ZrAuRh in I4mm
functional: SevenNet-0 (machine-learned potential)
E_form: -0.7 eV atom⁻¹

Ga3Al2BAs6 in P3m1
functional: LDA
E_form: -0.2 eV atom⁻¹